DFT results

- Co(CO)₃(NO)(ads) on (Al,Co)-terminated CoAl(110) with preadsorbed Al (14.3 nm⁻²), 0.91 nm² of surface per periodic cell: rev-vdW-DF2 (remark: the surface itself rearranges; the layer rearranges into a lower form than its reference; an adsorbed state may be short-lived) change in work function due to adsorption 0.75 eV, highest harmonic vibrational frequency of the adsorbate 2021 cm^-1